Calculated properties

TaSiC2 (space group P3m1) by SevenNet-l3i5 (machine-learned potential) → single-crystal elastic constant C44 50.26 GPa
MoPtMn2 (space group F-43m) by MACE-MPA-0 (machine-learned potential) → volume per atom 14.8 Å^3/atom
W3O5Se4 (space group Amm2) by rev-vdW-DF2 → volume per atom 22.4 Å^3/atom
Ga2AsP (space group Cm), uniaxial [001] strain of -1% by revPBE+D3 → directional harmonic mean hole mass ⟨1/mh*⟩⁻¹ 0.209 m0
SnSiO4 (space group P21), under biaxial strain of +3% in the (001) plane by PBEsol → longest Si–X distance (X = first-shell neighbor) 1.641 Å, strain along the (001) plane normal -1.658 %
Zr3Ag (space group Pm-3m), under biaxial strain of -0.5% in the (001) plane by r²SCAN (remark: without LO-TO splitting) → highest phonon wavenumber at q = 0 (without LO–TO splitting) 191 cm⁻¹
InGa2P3 (space group Imm2), under biaxial strain of +1% in the (001) plane by PET-MAD-S 1.6 (machine-learned potential) → volume per atom 22.2 Å^3/atom
WMoSe2Te2 (space group P3m1), under biaxial strain of -1.5% in the (0001) plane by PBE+D3(BJ) (remark: doubtful: the k-points may have missed a band edge, or a crossing of bands) → calculated Eg 0.66 eV